A Cl atom (in Cl2Ti; bonded to Ti; accepting an H bond from N; one of 2 alike) of the adsorbed product of the step N-TiCl3* + H → N-TiCl2* + HCl (earlier: TiCl4 binds at N-H and loses Cl as HCl) on TiN(111), with a full layer of NH in the places of the next N (coverage 1.08 per nm²) was studied in PBEsol ΔSCF on r2SCAN+rVV10 geometries (remark: not checked against measurements; an idealized termination; the product may have lower forms), where its Cl 2p3/2 binding energy shift relative to Cl bonded to Ti in gas-phase TiCl4 (work function of the adsorbate-free surface added) equals -5.13 eV. Within rev-vdW-DF2, the SiHF3* → SiHF2* + F* step on ZrSi2(021) with Si termination and axes c < a < b (remark: DFT didn't follow the whole path) is found to have a length of the breaking Si-F bond in the transition state of 2.08 Å, an abs(ν_imag) at the TS, rigid slab of 157 1/cm, a total net Bader charge of the adsorbed species in the TS geometry of -0.86 e and a ΔZPE‡ (forward) of -0.06 eV. The recoil ejection of HF from the surface of rearranged form of amorphous SiO2 with free OH, then modified (added HF: 5.5 per nm²) (kick along the outward normal to the group HF as a whole, which has no covalent bonds to the surface and whose F lies 2.78 Å below the highest atom, 1.45 nm² cell at 0 K) was studied in r2SCAN molecular dynamics (remark: not checked against measurements; a learned potential made the glass), where its outward E_kin of HF after escape (estimate for 1.207 eV recoil) equals 0.14 eV and its outward E_kin of HF after escape (estimate for 1.346 eV recoil) equals 0.29 eV. gaseous AlMe2(dmp) (name: (3-dimethylaminopropyl)dimethylaluminium) was studied in G0W0@ωB97X-D3(BJ)//ωB97X-D3(BJ) (remark: not checked against measurements), where its BE of occupied level 20 (levels counted from the highest, degeneracies grouped) equals 24.8 eV and its BE of occupied level 21 (levels counted from the highest, degeneracies grouped) equals 29.6 eV. Ag on Si's site in zinc-blende SiGe (space group F-43m) (an ordered alloy, net spin 2 μB at charge -1 and 1 μB at charge -2) was studied in DD-r2SCAN (remark: the spin is unsure; such values missed their lab check), where its vertical emission energy for radiative electron capture at charge state -1 equals 0.13 eV, its optical ionization energy (vertical) for electron detrapping from charge -2 equals 0.33 eV, its vertical emission energy for radiative hole capture at charge state -2 equals 0.77 eV and its vertical valence-band-to-defect transition energy, initial charge -1 equals 0.96 eV. One Br atom captured by the Si monovacancy in trinickel silicide (space group #221) was studied in DFT (r2SCAN) (remark: not checked against measurements; the small cell strains the interstitial, raising its energy), where its base-10 logarithm of the number of vacancies per host atom needed to bind half of the bromine atoms at 100 °C equals -88.9, its base-10 logarithm of the number of vacancies per host atom needed to bind half of the bromine atoms at 400 °C equals -49.0 and its base-10 logarithm of the number of vacancies per host atom needed to bind half of the bromine atoms at 800 °C equals -30.5. the reaction Cu(acac)2(g) + 4 Al(C2H5)3(g) → CuAl2(s) + 2 Al(C2H5)2(acac)(g) + 8 C2H4(g) + 4 H2(g) (acac: acetylacetonate) was studied in ωB97M(2) with measured sublimation enthalpies and rev-vdW-DF2's formation energy of the solid (remark: the same calculation in ωB97M-V missed its lab check), where its ΔH(298 K) of reaction equals 0.89 eV. Within optB88-vdW//rev-vdW-DF2, AlCl3 on Al/Ni-terminated NiAl(110) with 1.2 iPr-amd nm⁻² preadsorbed (1.64 nm² cell, iPr-amd: N,N'-diisopropylacetamidinate) (remark: the same calculation in rev-vdW-DF2 missed its lab check on clean surfaces; the clean surface's cell may differ in width) is found to have a coverage-induced change in adsorption energy from the clean surface (positive if weaker) of 0.12 eV.